First-principles data

NbFe4B2, (100)-oriented film, about 8 Å thick (on the ordered crystal's own axes), with Os for the outermost Fe
functional: PBEsol
work function Φ: 5.16 eV

K2H6SnO6 [R-3], neutral vacant Sn site (Va_Sn), 60-atom cell, from the pure elements
functional: HSE06
formation enthalpy: 8.36 eV

MoMnFeGa [F-43m]
functional: r2SCAN
lowest zone-center optical phonon frequency (negative if imaginary): 174.8 cm⁻¹

Pt2Cu [Cmcm]
functional: LDA
DOS within ~0.2 eV of E_F: 0.986 states/eV per atom

Nb3S4 [P6_3/m], Cu substitutional on Nb (Cu_Nb), 1 in 12
functional: r2SCAN
DOS within ~0.4 eV of E_F: 0.363 states/eV per atom

ScAlGe [Cmcm], (010) surface, 9.8 Å film
functional: MVS
DOS within ~0.2 eV of E_F: 0.284 states/eV per atom

Ti2PdZn [I4/mmm]
functional: WC
DOS within ~0.4 eV of E_F: 1.146 states/eV per atom

Ru, substitutional Mg impurity (Mg_Ru), 1 in 36
functional: PBEsol
ΔE_sub: 0.94 eV

ScInAl(11-20) [P-6m2], 11.6 Å film
functional: r2SCAN
DOS within ~0.2 eV of E_F: 0.529 states/eV per atom

Ta4AlC3 [P63/mmc], Na substituting for Ta (3-fold site), 12.5% Na
functional: HISS
DOS within ~0.4 eV of E_F: 0.250 states/eV per atom

HfSnS4, two-dimensional (2D) nanosheet
functional: PBEsol
ionization energy: 6.67 eV

Hf2N2O [P21/m], (010) surface, 3.4 Å film
functional: HISS
calculated direct band gap: 3.886 eV